[r2SCAN] Cr3C (Cmcm): unscreened plasma frequency = 2.48 eV, rms band velocity at the Fermi level = 1.82 ×10⁵ m/s, product of resistivity and mean free path = 15.8 ×10⁻¹⁶ Ω m², lowest plasma frequency ω_p = 1.06 eV, maximum Drude plasma frequency = 3.43 eV, electrical resistivity times electron mean free path (ρ·λ) for transport along the best axis = 9.01 ×10⁻¹⁶ Ω m²
[r2SCAN] AmCmV2O8 (I-4m2): E_hull = 1 meV/atom, crystal binding energy relative to isolated atoms = 6.27 eV atom⁻¹, density ρ = 6.99 g/cm3, total magnetization = 0.00 μB per formula unit, SOC-corrected formation energy = -3.097 eV atom⁻¹